First-principles data

We ran DFT (r2SCAN) on HfMo2O5 (Pc) and found that its average volume per atom is 11.5 Å3/atom.

We ran hybrid DFT (HSE06) on ScNb3B8 (P6/mmm, #191) and found that its computed band gap is 0.00 eV.